Calculated properties

MACE-MPA-0 (machine-learned potential) run on Ir2Mn5Mo (space group #38) finished: heat of formation = -0.1 eV/atom
LDA run on ordered CdS0.5Se0.5 (space group #31), [100], [010] shear strain component = +3.6% finished: computed Eg^dir = 0.604 eV
rVV10 run on Ge2VAsS5 (space group #156), with the lattice vectors of Ge2VSbS5 finished: nearest-neighbor distance averaged over all atoms = 2.595 Å, mean As-site bond distance (CN = 6) = 2.699 Å
PET-OMat-S (machine-learned potential) run on Mo2ZrO8 (space group #15), under biaxial strain of +1.5% in the (010) plane finished: energy difference ΔE with respect to the unstrained lattice = 2.636 meV atom⁻¹, avg. in-plane stress (+ = tension) = 2.120 GPa
PBEsol run on Cu2AgPt (space group #12) finished: heat of formation = 0.0 eV/atom
r²SCAN run on MnCr2SbO6 (space group #146) finished: maximum atom-resolved spin moment = 4.490 μ_B
r²SCAN run on Ga2AlLuO6 (space group #8) finished: mean Lu-site bond distance (CN = 4) = 2.187 Å
PBEsol run on InGa2As2Sb (space group Imm2) finished: lowest optical phonon frequency at Γ (imaginary shown as negative) = 43.41 cm^-1
SevenNet-l3i5 (machine-learned potential) run on ordered In0.5Ga0.5P0.625As0.375 (space group #8) (remark: without LO-TO splitting) finished: highest Γ-point phonon frequency = 329 cm^-1
PBEsol run on Ta4Nb2N3 (space group C2/m) finished: mean atomic volume = 13 A^3/atom
GLLB-SC run on Li4NCl (space group #166), under biaxial strain of -3% in the (0001) plane (remark: doubtful) finished: hole effective mass (harmonic mean over directions) = 1.135 m0
SevenNet-0 (machine-learned potential) run on Fe2Co5Ni3 (space group P3m1) finished: elastic stiffness coefficient c44 = 38.46 GPa, Poisson's ratio (Voigt–Reuss–Hill average) = 0.330, aggregate compressional wave velocity VP = 5.336 km/s, transverse wave speed cT in a polycrystalline solid = 2.688 km/s, θD from the mean sound velocity = 409.7 K
LDA run on Cd2AsI (space group P3m1) finished: density of states within about 0.2 eV of the Fermi energy = 0.163 states/eV per atom, avg. Fermi velocity vF = 4.558 10⁵ m/s
rev-vdW-DF2 run on NbTi2S2Se4 (space group #156), with the lattice vectors of Ti2VS2Se4 finished: nearest-neighbor distance averaged over all atoms = 2.503 Å, mean Nb-site bond distance (CN = 6) = 2.544 Å
PBEsol run on Hf3TiS8 (space group I-42m), at 6 GPa finished: relative volume change = -5.223 %
PBEsol run on Ta2Si (space group #140), under biaxial strain of -1.5% in the (100) plane finished: density of states within about 0.2 eV of the Fermi energy = 0.548 states/eV per atom, energy difference ΔE with respect to the unstrained lattice = 8.077 meV atom⁻¹, avg. in-plane stress (+ = tension) = -5.609 GPa
PET-OMat-S (machine-learned potential) run on cubic SnCsBr3 (space group #221) (remark: without LO-TO splitting) finished: highest Γ-point phonon frequency = 52 cm^-1
PBEsol run on Zr2LaNaO6 (space group #44), uniaxial [010] strain of -1% finished: lowest optical phonon frequency at Γ (imaginary shown as negative) = -56.81 cm^-1, mean clamped-ion dielectric constant = 4.844, n_avg (long-wavelength limit, mean over directions) = 2.201
PET-OMat-S (machine-learned potential) run on Zn7Se2Te5 (space group #160) finished: bulk elastic modulus = 45 GPa
PET-OMAD-S (machine-learned potential) run on W6LiSe8 (space group #148) finished: elastic stiffness coefficient c44 = 40.30 GPa, Poisson's ratio (Voigt–Reuss–Hill average) = 0.300, aggregate compressional wave velocity VP = 3.037 km/s, transverse wave speed cT in a polycrystalline solid = 1.623 km/s, θD from the mean sound velocity = 199.1 K
PBEsol run on ordered Ge0.125Si0.875 (space group #38), uniaxial [001] strain of -0.5% (remark: without LO-TO splitting) finished: highest Γ-point phonon frequency = 502 cm^-1
PET-OMAD-S+D3(BJ) (machine-learned potential) run on 24R-SiC (space group R3m), +1.2% uniaxial strain along [1-100] finished: energy difference ΔE with respect to the unstrained lattice = 2.074 meV atom⁻¹, σ (uniaxial, tension positive) = 5.363 GPa
HSE06 run on Ge3S2Se4, two-dimensional structure (remark: doubtful) finished: E_vac − E_CBM = 5.4 eV
PET-MAD-S 1.6 (machine-learned potential) run on Cd6SSe5 (space group #156) finished: heat of formation = -0.8 eV/atom